Within r2SCAN, an excess argon atom in a-TiN (mean across supercells) (remark: not checked against measurements; leaves out a cell with no converged saddle; a learned potential made the glass) is found to have a zero-point correction to the activation energy of permeation (from Ar gas) of 0.04 eV.